BaGd$_2$O$_3$ (space group C2/m, #12); SevenNet-0 (machine-learned potential); formation energy per atom: -2.74 eV per atom
VRuGe (space group P$\bar{6}$m2, #187); HSE12s; average DOS within approximately ±0.2 eV of the Fermi level: 0.495 states/eV per atom; average electron speed at the Fermi level: 5.538 10⁵ m/s